First-principles data

- ZrPd<sub>2</sub>Al (space group No. 225), cell parameters taken from ZrPd<sub>2</sub>In: r2SCAN mean distance to the closest neighbouring atom 2.849 angstrom, average nearest-neighbor distance at the 8-coordinate Al site 2.849 angstrom
- Mg<sub>2</sub>ZrTaN<sub>4</sub> (space group No. 10): PBEsol Debye temperature (elastic) 669.8 K